First-principles data

Crystal, Symmetry, Theory, θD^el [K]
VTi2WC4, C2/m, DFT-PBEsol, 808.9